DFT results

amorphous HfO2 surface with an OH density of 6.7 nm⁻², HfCl4 adsorbed on a full inhibitor layer of acetylacetone (enol) (bound by Hacac + OH* → C5H7O2* + H2O; 3.3 per nm²), less one molecule per cell,, in-plane cell area 1.19 nm² by ωB97M-V//r2SCAN+rVV10 (remark: not checked against measurements; one patch of a glass that a learned potential made) → energy change on adsorption of the intact molecule (negative if bound) -1.62 eV